First-principles data

Within r2SCAN meta-GGA, La2Mg3Al (space group R-3m) is found to have a ρ of 3.96 g/cm3, an E_hull (compound itself excluded from the hull) of 13 meV per atom, a cohesive energy of 3.01 eV/atom and an electronic density of states at the Fermi level N(EF) of 0.66 per eV per atom.
Within r2SCAN+U, Ba3 Cu2 O5 (space group No. 71) is found to have a ρ of 6.31 g/cm3 and an E_hull (compound itself excluded from the hull) of 25 meV per atom.
Within r2SCAN meta-GGA, rock-salt LaN (space group No. 225) is found to have a ρ of 6.80 g/cm3, an E_hull (compound itself excluded from the hull) of 12 meV per atom and a cohesive energy of 5.88 eV/atom. Experimentally, LaN (Fm-3m) has a density of 6.73 g/cm³ (cubic, 298 K) and a cohesive energy of 289 kcal/mol (six-coordinate structure).
Within r2SCAN meta-GGA, antiperovskite Fe3RhN is found to have a ρ of 8.36 g/cm3, an E_hull (compound itself excluded from the hull) of 42 meV per atom, a cohesive energy of 4.98 eV/atom and an electronic density of states at the Fermi level N(EF) of 0.61 per eV per atom.
Ba2 Bi3 Cd2 (space group No. 12) was studied in r2SCAN+rVV10, where its ρ equals 7.52 g/cm3, its E_hull (compound itself excluded from the hull) equals -4 meV per atom, its cohesive energy equals 2.84 eV/atom and its electronic density of states at the Fermi level N(EF) equals 0.02 per eV per atom.
Cd3 Se4 Te1 Zn2 (space group No. 5) was studied in r2SCAN+rVV10, where its ρ equals 5.62 g/cm3, its E_hull (compound itself excluded from the hull) equals 17 meV per atom and its cohesive energy equals 2.77 eV/atom.
cotunnite-type CaF2 was studied in rev-vdW-DF2, where its ρ equals 3.49 g/cm3 and its E_hull (compound itself excluded from the hull) equals 33 meV per atom. In the lab, CaF2 (fluorite, Fm-3m) shows a density of 3.2 g/cm³ (colorless).
Fe3 Si2 Zr1 (space group No. 191) was studied in r2SCAN meta-GGA, where its ρ equals 6.44 g/cm3, its E_hull (compound itself excluded from the hull) equals 4 meV per atom, its cohesive energy equals 5.32 eV/atom and its electronic density of states at the Fermi level N(EF) equals 0.44 per eV per atom.